Calculated properties

r2SCAN+rVV10 run on vacuum-separated HfO₂ (100) slab containing 8 cation planes and constructed from the tetragonal structure (space group P42/nmc), indices based on a 3.6 × 3.6 × 5.2 Å unit cell, bare surfaces (remark: not checked against measurements; the film left that phase as it relaxed, and what it became depends on the search) finished: mean cation Bader charge in cation layer 1 (counted from the surface, mean of both faces) = 2.60 e, mean cation Bader charge in cation layer 2 (counted from the surface, mean of both faces) = 2.63 e, mean cation Bader charge in cation layer 3 (counted from the surface, mean of both faces) = 2.64 e, mean cation Bader charge in cation layer 4 (counted from the surface, mean of both faces) = 2.65 e